{"formula": "Ti4O3N (110) surface", "sg": "Pm-3m, #221", "case": "terminated by half a plane of Ti2O2, with Ti2ON beneath", "xc": "r2SCAN meta-GGA", "work function Φ [eV]": 2.57}
{"formula": "Au2YbSi2 (101) surface", "sg": "I4/mmm, #139", "case": "Yb-terminated, with Au beneath", "xc": "r2SCAN meta-GGA", "work function Φ [eV]": 2.64}
{"formula": "Al8Fe3 (110) surface", "sg": "C2/c, #15", "case": "Al-terminated, with FeAl beneath", "xc": "r2SCAN meta-GGA", "work function Φ [eV]": 4.13}
{"formula": "ErCoGa5", "sg": "P4/mmm", "case": "(100) surface, ending in ErCoGa2 over 3 Ga", "xc": "r2SCAN meta-GGA", "work function Φ [eV]": 4.12}
{"formula": "Mn3GeC (001) surface", "sg": "I4/mcm, #140", "case": "MnGe-terminated, with Mn2C beneath", "xc": "r2SCAN meta-GGA", "work function Φ [eV]": 4.40}
{"formula": "Pd5ScS (100) surface", "sg": "P4/mmm, #123", "case": "ScPd2-terminated, with Pd3S beneath", "xc": "r2SCAN meta-GGA", "work function Φ [eV]": 4.11}
{"formula": "chrome carbide (001) surface", "sg": "Cmcm, #63", "case": "CrC-terminated, with Cr beneath", "xc": "r2SCAN meta-GGA", "work function Φ [eV]": 4.18}
{"formula": "Al4Ba7Ge9 (131) surface", "sg": "Fmm2, #42", "case": "Ge-terminated, with Ge and Ba beneath", "xc": "r2SCAN meta-GGA", "work function Φ [eV]": 3.65}
{"formula": "Fe2MnAl", "sg": "I4mm", "case": "(001) surface, ending in 2 Fe over MnAl", "xc": "r2SCAN meta-GGA", "work function Φ [eV]": 4.52}
{"formula": "PdSr2Sb2 (010) surface", "sg": "C2/m, #12", "case": "PdSr2Sb2-terminated, with PdSr2Sb2 beneath", "xc": "r2SCAN+rVV10", "work function Φ [eV]": 3.40}
{"formula": "SnPtY2 (10-1) surface", "sg": "P21/m, #11", "case": "Sn-terminated, with Y beneath", "xc": "r2SCAN meta-GGA", "work function Φ [eV]": 3.96}
{"formula": "rock salt protactinium nitride (111) surface", "case": "terminated by half a plane of N, with Pa beneath", "xc": "r2SCAN meta-GGA", "work function Φ [eV]": 3.71}